Calculated properties

| compound | functional | lowest optical phonon frequency at Γ (imaginary shown as negative) [1/cm] |
|---|---|---|
| α-GeTe | DFT-PBE | 91.37 |